DFT results

DFT-PBE run on Ge6PbSi4Sn (space group C222, orthorhombic) (remark: doubtful: it includes the strain energy of another functional's geometry) finished: formation energy = 0.13 eV per atom
DFT-PBE run on technetium, (0001) surface slab, about 9 Å thick, with rhenium in place of the outermost technetium finished: work function = 5.04 eV
HSE03 run on C2HfSi (space group P1, triclinic), B incorporated on the C sublattice (B(C)) (site 6 of 8), substituted fraction x = 1/16 finished: calculated widest gap near the Fermi level = 0.232 eV, calculated gap between filled and empty levels = 0.216 eV, net spin moment of the cell = 1 μB, largest spin moment on one atom = 0.230 μB
PBE+D3(BJ) run on HgSiCSe (space group R3m), sheet, 3 layers finished: cleavage energy = 0.45 J/m²
DFT-r2SCAN run on H6LiNaSi (space group F-43m, cubic) finished: calculated widest gap near the Fermi level = 2.229 eV, calculated gap between filled and empty levels = 2.229 eV
PBE+D3(BJ) run on ZrSnSe4 (zirconium tin selenide) (space group C2/m, monoclinic) finished: volume = 25.2 Å³ per atom
DFT-HSE06 run on InSc3O6 (space group R3) finished: calculated band gap = 5.64 eV
PW91 run on (11-20) hcp platinum surface (space group P6_3/mmc, hexagonal), slab thickness = 4.1 Å finished: density of states within about 0.2 eV of the Fermi level = 2.393 states/eV per atom
DFT-PBEsol run on 3C-SiC (space group F-43m), (110) surface, 10.8 Å film, hydrogen-capped finished: ionization energy = 5.06 eV
PBE+D3(BJ) run on Ga2In2S3Se (space group P3m1, trigonal), Hg incorporated on the In sublattice (Hg(In)) (next to 1 In and 3 Se), +1.5% (0001) epitaxial strain, dopant fraction 1/8 finished: lattice constant a = 3.821 Å, lattice constant c = 15.78 Å, mean distance from the doped site to its 4 nearest neighbours = 2.713 Å, change in volume per atom = -0.930 %
DFT-r2SCAN run on (100) MnP-type platinum monogermanide surface, slab thickness = 11.4 Å (remark: doubtful) finished: density of states within about 0.2 eV of the Fermi level = 0.288 states/eV per atom
DFT-PBEsol run on Cu5Al (space group P2/m), (001) surface, 19.0 Å film finished: work function = 4.94 eV
DFT-PBEsol run on PdNiGe2 (palladium nickel germanide), (100) surface slab, thickness: approx. 9 Å, indexing: ordered cell finished: lattice constant a = 5.536 Å, lattice constant b = 5.980 Å, mean distance to the nearest neighbour = 2.375 Å, height between the outermost atoms = 6.961 Å
DFT-r2SCAN run on GaAl2As3, (100) film, about 10 Å thick ({110} on the underlying cubic axes), with Sb for the outermost As finished: electron affinity = 4.28 eV
revPBE run on rutile SnO2 (space group P42/mnm), (001) surface, 6.4 Å film finished: electron affinity = 5.71 eV; vs measured: SnO2 (P42/mnm): electron affinity = 4.8 eV
DFT-PBEsol run on Al5As5Ga2Sb2 (space group R3m, rhombohedral), neutral antisite Sb on the As sublattice (Sb(As)) (site 5 of 5), calculated in a cell of 42 atoms finished: mean outward shift of the defect site's first shell of neighbours = 0.140 Å, largest shift of a host atom = 0.164 Å